Calculated properties

Calculations on a 40 µm film of 4H-polytype SiC doped to 2 × 10¹⁵ per cm³ with Band-to-band tunnelling model with HSE06 gap and PBE momentum matrix elements (remark: an upper limit) yield a log10 of the tunneling current density at breakdown of -20 A/cm².

With VASP (mBJ), we obtain for 1 µm of GaAs, doped to 1e15 cm⁻³ (remark: an upper limit) a log10 of the tunneling current density at breakdown of -20 A/cm².

Calculations on 5 µm of 3C-BP, doped to 1e17 cm⁻³ with VASP (PBE) (remark: an upper limit) yield a log10 of the tunneling current density at breakdown of -20 A/cm².

Calculations on 20 µm of 4H-B4AsP3, doped to 7e15 cm⁻³ with VASP (mBJ) (remark: an upper limit) yield a log10 of the tunneling current density at breakdown of -20 A/cm².